DFT results

1. bare Mo(110) versus amorphous Si3N4 with surface densities of 4.3 nm⁻² NH2 and 4.3 nm⁻² NH, initial uptake of MoOF4 after the inhibitor aniline (100 Pa; a full layer wherever it stays), partial pressure of the precursor: 10 Pa: transition-state theory on r2SCAN+rVV10 (no better than guessing on published processes) (remark: this method missed its lab check on sticking probabilities; first steps on ideal surfaces, not a film's selectivity; one patch of a glass that a learned potential made; the slab has a lower form; this approach missed its lab check on selectivity) log10 of the uptake rate ratio of Mo(110) to Si3N4 at 250 °C 0.0
2. the Al adatom on Al-terminated D023 Al3Zr(101), ideal cut, lowest-energy termination: RPBE (remark: the same calculation in r2SCAN missed its lab check on pure metals' adatoms) migration energy along [010] 0.19 eV, activation energy Q for [010] diffusion, formation plus migration, at exact stoichiometry and 300 °C 0.80 eV, hopping barrier across [010] 0.54 eV, E_f + Em, diffusion ⊥ [010], stoichiometric, 300 °C 1.15 eV
3. the gas-phase dissociative electron attachment e⁻ + Mg(SH) → Mg + SH⁻: CCSD(T)//ωB97X-D3(BJ) (remark: not checked against measurements) 0 K thermochemical limit for the reaction -0.28 eV
4. Cl substituting for Ti at the coincidence interface of C54 TiSi2(001) with Ru(0001), one solute atom every 0.79 nm², ruthenium strained 2% and 1.4% to fit a 1:3 ratio of surface cells at 29.9° rotation, in the setting with a shortest and c longest: DFT-r2SCAN (remark: not checked against measurements; an idealized interface, with no sites tried inside the Ru) energy change on moving the solute from a substitutional site in bulk TiSi2 to the most stable segregation site -1.05 eV
5. aqueous Si(OH)3-C≡CH, prior to attack on the bond marked by the dash: ωB97M-V/SMD//B3LYP-D4 WBI(Si–C_leaving) 0.73, q_IAO(central Si) 1.88 e, IAO atomic charge on the departing C atom -0.52 e, E(HOMO) -10.763 eV, orbital energy of the possibly diffuse LUMO 0.729 eV
6. H/Ir(111) penetration TS, the most weakly bound atom of an adsorbed layer of 10.3 H atoms/nm² (6 per cell), with the others left on the surface, between its most stable site up to 2.15 Å deep and that 2.15 to 4.3 Å deep: rev-vdW-DF2 smaller of the two hydrogen normal-mode frequencies transverse to the reaction path with the host immobilized 1705 1/cm, wavenumber ν̃ of the higher of two localised H modes across the path in a static lattice 1721 1/cm
7. amorphous HfO2 surface at a coverage of 6.7 F atoms per nm², O atom (in C2H3O2; bonded to C, and to Hf of the surface; one of 2 alike) of reacted acetic acid (split into C2H3O2 (on Hf) and H (on O)), adsorbed at a surface density of 0.84 × 10¹⁴ per cm²: PBEsol ΔSCF on r2SCAN+rVV10 geometries (remark: its lab check passed, but had no case like this; one small patch, and a learned potential made the glass; the surface is metastable, as it has a lower form; other products may be lower) binding energy Eb of the oxygen 1s level with respect to the vacuum level of the surface without adsorbates (calibrated to one measured line) 537.89 eV, ΔBE(O 1s) vs. the substrate peak 2.12 eV
8. [TaO(C2H4NO2)(OH)3]- in aqueous media, octahedral, singlet, ligand bound by 1 amine N and 1 carboxyl O; ligand, in any protonation state: glycinate: B3LYP-D4/C-PCM with 12 explicit outer waters average distance from tantalum to the coordinated carboxyl oxygen 2.199 Å, average distance from tantalum to the coordinated amino nitrogen 2.363 Å, mean Ta=O distance 1.811 Å, mean Ta–O(hydroxo) distance 1.984 Å, total number of HBs donated to the outer solvating waters 3, number of H-bonds accepted by the solute from the outer waters 7
9. sulfur segregated at the Rh(111)∥N-terminated wz-AlN(000-1) coincidence interface, areal solute density 1/0.75 nm⁻², commensurate 4:3 surface cells, θ = 30°, ε(AlN) = -0.1%, -0.1%: DFT-r2SCAN (remark: not checked against measurements; an idealized interface, with no sites tried inside the AlN) E_seg,min (from a bulk Rh substitutional site, negative if bound) -1.76 eV
10. Li4Sr3Sb4 (Immm), r2SCAN structure, axes a < b < c: DFT-r2SCAN (remark: without dispersion, so weakly bound layers or chains may lie too far apart; its Fermi surface is small, so slight doping could change this greatly) G/A (ballistic) across (001) 0.0143 ×10¹⁵ S/m², G/A (ballistic) across (100) 0.0352 ×10¹⁵ S/m², G/A (ballistic) across (010) 0.0644 ×10¹⁵ S/m², G/A (ballistic) across (110) 0.0472 ×10¹⁵ S/m², G/A (ballistic) across (101) 0.0341 ×10¹⁵ S/m², G/A (ballistic) across (011) 0.0585 ×10¹⁵ S/m²
11. Ni–Pd pair (neutral atoms, isolated), state: lowest found, energy reference: free atoms: scalar-relativistic CCSD(T) (remark: not checked against measurements) interaction energy ΔE_int at 0.7 Å 571.8 eV, interaction energy ΔE_int at 0.8 Å 332.5 eV, interaction energy ΔE_int at 0.9 Å 202.2 eV, interaction energy ΔE_int at 1 Å 125.4 eV, interaction energy ΔE_int at 1.1 Å 78.35 eV, interaction energy ΔE_int at 1.2 Å 48.49 eV
12. gas-phase dissociative ionization e⁻ + In(C5Me5)Me2 → In(C5Me5)Me⁺ + CH3 + 2 e⁻: ωB97M-V//ωB97X-D3(BJ) (remark: not checked against measurements) 0 K thermochemical limit for the reaction 7.85 eV
13. half-Heusler MgAuSn: RPBE + Boltzmann transport (remark: the same calculation in r2SCAN missed its lab check) intrinsic (phonon-limited) resistivity ρ at 295 K 9.30 μΩ·cm, intrinsic (phonon-limited) resistivity ρ at 373 K 11.9 μΩ·cm, intrinsic (phonon-limited) resistivity ρ at 673 K 21.7 μΩ·cm
14. the gas-phase ion-pair formation e⁻ + TaI5 → TaI4⁺ + I⁻ + e⁻: B2GP-PLYP-D3(BJ)//ωB97X-D3(BJ) (remark: not checked against measurements) 0 K thermochemical limit for the reaction 5.72 eV
15. gaseous HfCl4(CO): PBE0-D3(BJ) total dipole moment 2.38 D, HOMO eigenvalue -9.36 eV, calculated ΔE_HOMO-LUMO 6.71 eV, ZPE 31.3 kJ mol⁻¹, standard entropy S° at 298 K 436 J/(mol K), ω of the strongest IR band (harmonic) 381 1/cm
16. hexagonal La2O3 (P-3m1), Ge on La's site next to N on O's site, charge +2, at a 4-fold site of O, C1 symmetry: DFT-r2SCAN (remark: further local modes may be missing) bond length r(N–O) in the defect centre 1.513 Å, net spin magnetic moment 0 μ_B
17. gas-phase reaction TaCl3(OiPr)2 → TaCl3(OiPr) + OiPr: CCSD(T)//PBE0-D3(BJ) (remark: not checked against measurements) ΔH_diss(298 K) of the bond 430.2 kJ mol⁻¹
18. gaseous MoF4(NH2), name: amidotetrafluoromolybdenum: ωB97X-D3(BJ) max. bond angle F-Mo-N 113 degrees
19. 4H-silicon carbide (#186), titanium replacing silicon (Ti_Si), 4H, Si(k) site, neutral charge state: PBEsol (partly with r2SCAN force constants) + T-matrix (remark: not checked against measurements; from a small supercell, whose images affect the defect strongly) resonance frequency for phonon scattering 5.9 THz
20. Al_In with added H near the a-HfO2/a-In2O3 interface, 3.0 angstroms inside the In2O3 (amorphous) from interface 1: DFT-r2SCAN (remark: one site in one model; not checked against measurements) binding energy (positive if bound) relative to interstitial H 4.9 Å into the amorphous In2O3, Fermi level at the VBM of amorphous In2O3 -0.19 eV, binding energy versus interstitial H 4.9 Å into amorphous In2O3, positive if bound, EF at the center of the a-In2O3 band gap -0.19 eV, H dissociation energy to interstitial H 4.9 Å into a-In2O3, EF at the CBM of a-In2O3 0.08 eV
21. amorphous multicomponent oxide with In, Ga and Zn cations in a mole ratio of 5:1:3, Zn atom (bonded to 4 O; 3.88 Å from the defect) at an O vacancy (charge +2; the missing O was bonded to 3 In and 1 Ga; nearest metals In at 2.3 Å, In at 2.3 Å, Ga at 2.5 Å, In at 2.6 Å and In at 3.4 Å): HSE06 on r2SCAN geometries (remark: such values missed their lab check; a learned potential made the glass; the sign means little, as η is near 1) ⁶⁷Zn quadrupolar coupling constant C_Q -12.7 MHz
22. gas-phase ion-pair formation e⁻ + HfCp2H → HfCp2⁺ + H⁻ + e⁻: PBE0-D3(BJ)//ωB97X-D3(BJ) (remark: not checked against measurements) 0 K thermochemical limit for the reaction 7.95 eV
23. SiCl3CH3* → SiCl2CH3* + Cl* on the Si-terminated tetragonal WSi2(112) surface: harmonic transition-state theory on r2SCAN+rVV10//rev-vdW-DF2 (remark: the same calculation in rev-vdW-DF2 missed its lab check on barriers) log10 kf(200 °C) in s⁻¹ 4.1, log10 kf(300 °C) in s⁻¹ 5.6, log10 kf(400 °C) in s⁻¹ 6.6, 300 °C reverse rate constant per site at unit coverages, log10(k/s⁻¹) -7.1, reactive sticking coefficient at 300 °C (log10) -6.9
24. Si dangling bond back-bonded to two Si and one O near the SiO2/Si(001) interface, d_int = 1.3 Å (in Si, from interface #1): DFT-HSE06 (remark: one site in one model; one charge is only metastable; this method failed its lab check) 0/-1 trap level above the silicon valence band edge 1.22 eV, distance of the (0/-1) trap level below EC of Si -0.10 eV, thermodynamic transition level ε(0/-1) relative to the valence band maximum of amorphous SiO2 4.82 eV, E_CBM(a-SiO2) − ε(0/-1) 2.65 eV
25. gas-phase ligand exchange Ru(Me-amd)2(CO)2 + SiH2Cl2 → Ru(Me-amd)Cl(CO)2 + SiH2ClN(C(CH3)(NCH3))(CH3), Me-amd: N,N'-dimethylacetamidinate: ωB97M-V//ωB97X-D3(BJ) Eckart transmission coefficient for the highest-energy transition state at 100 °C 1, Eckart transmission coefficient for the highest-energy transition state at 200 °C 1, Eckart transmission coefficient for the highest-energy transition state at 300 °C 1, Eckart transmission coefficient for the highest-energy transition state at 400 °C 1
26. an isolated pair of neutral Zn and I atoms, lowest electronic state found, spin-unrestricted: scalar-relativistic r2SCAN expectation value of the total spin-squared operator S² at r = 1.3 Å 0.75, expectation value of the total spin-squared operator S² at r = 1.4 Å 0.75, expectation value of the total spin-squared operator S² at r = 1.5 Å 0.75, expectation value of the total spin-squared operator S² at r = 1.6 Å 0.75, expectation value of the total spin-squared operator S² at r = 1.8 Å 0.75, expectation value of the total spin-squared operator S² at r = 2 Å 0.75
27. gaseous RhI2⁻, triplet, anion of: rhodium diiodide: ωB97X-D3(BJ) center–ligand internuclear distance R(Rh–I) 2.599 Å, iodine–rhodium–iodine angle 180 degrees
28. hafnium (#194), vacancy-trapped oxygen, vacancies in thermal equilibrium, O2 partial pressure of 1 bar, neglecting compound formation: DFT-r2SCAN (remark: not checked against measurements; a site further from the vacancy may bind it more; beyond the dilute limit, so only a formal value) common logarithm of the equilibrium O-to-host atom ratio in solid solution at 100 °C 43.6, common logarithm of the equilibrium O-to-host atom ratio in solid solution at 400 °C 22.5, common logarithm of the equilibrium O-to-host atom ratio in solid solution at 800 °C 12.8
29. HF-adsorbed β-Si3N4(10-10) (2.3 molecules/nm², initially bare), surface area of 1.32 nm² per cell: r2SCAN+rVV10 (remark: a rebuilt layer, which a real surface needn't reach; from a provisional projection) ⟨ICOHP⟩ of intact Si–N back bonds, before modification, surface Si sites taking up 1 added F -9.75 eV, ICOHP_avg,after of retained Si–N back bonds for surface Si coordinated by 1 added F -8.34 eV
30. the gas-phase dissociative ionization e⁻ + ZnEtBr → ZnEt + Br⁺ + 2 e⁻: B2GP-PLYP-D3(BJ)//ωB97X-D3(BJ) (remark: not checked against measurements) 0 K thermochemical limit for the reaction 15.71 eV
31. amorphous SiO2 surface bearing 4.1 OH groups per nm², reaction O-H* + AlMe2(OiPr) → O-AlMe2* + iPrOH (AlMe2(OiPr) = isopropoxodimethylaluminium), in-plane cell area 1.45 nm², pressure of the gas 10 Pa: transition-state theory on optB88-vdW//r2SCAN+rVV10 (remark: r2SCAN+rVV10 missed its lab check on sticking probabilities; an upper limit; no saddle was found; one patch of a glass that a learned potential made; the slab has a lower form) log10 of the net rate per site in s⁻¹ at 150 °C, ignoring competing reactions 4.4, log10 of the net rate per site in s⁻¹ at 250 °C, ignoring competing reactions 4.3, log10 of the net rate per site in s⁻¹ at 350 °C, ignoring competing reactions 4.3, log10 of the net rate per site in s⁻¹ at 450 °C, ignoring competing reactions 4.3
32. gas-phase dissociation AlMe2(NiPr2) → AlMe2 + NiPr2: B2GP-PLYP-D3(BJ)//ωB97X-D3(BJ) (remark: not checked against measurements) bond cleavage energy at 0 K 3.99 eV